With ωB97M-V//ωB97X-D3(BJ), we obtain for the gas-phase unimolecular decomposition of the WO2(OH) cation to the WO2 cation and neutral OH (remark: not checked against measurements) a dissociation energy at 0 K of 4.94 eV.
With ωB97M-V//ωB97X-D3(BJ), we obtain for the gas-phase dissociation ZnMe(OiPr)⁺ → Zn(OiPr) + CH3⁺ (remark: not checked against measurements) a dissociation energy at 0 K of 4.18 eV.
With ωB97M-V//ωB97X-D3(BJ), we obtain for the gas-phase dissociation AlCl2(OSiMe3)⁺ → AlCl(OSiMe3)⁺ (rearranged) + Cl (remark: not checked against measurements) a dissociation energy at 0 K of 2.38 eV.
With ωB97M-V//ωB97X-D3(BJ), we obtain for the gas-phase dissociation TaF5(PMe3)⁺ (in loosely held pieces) → TaF4(PMe3)⁺ + F (remark: not checked against measurements) a dissociation energy at 0 K of 3.55 eV.
Calculations on the gas-phase dissociation ReO2(OMe)⁺ → ReO(OMe)⁺ + O with ωB97M-V//ωB97X-D3(BJ) (remark: not checked against measurements) yield a dissociation energy at 0 K of 5.80 eV.
With ωB97M-V//ωB97X-D3(BJ), we obtain for the unimolecular decomposition of isolated MnI⁺ to Mn and I⁺ (remark: not checked against measurements; includes a large, rough spin-orbit shift) a dissociation energy at 0 K of 4.79 eV.
Calculations on the gas-phase dissociation TiCl3(acac)⁻ → TiCl3⁻ + acac (acac: acetylacetonato) with ωB97M-V//ωB97X-D3(BJ) (remark: not checked against measurements; far from the other functionals) yield a dissociation energy at 0 K of 3.96 eV.
With ωB97M-V//ωB97X-D3(BJ), we obtain for the gas-phase dissociation RhCl2(NH2)⁻ → RhCl(NH2) + Cl⁻ (remark: not checked against measurements; unsure, as CCSD(T) disagrees; a ground state's spin is unsure) a dissociation energy at 0 K of 2.34 eV.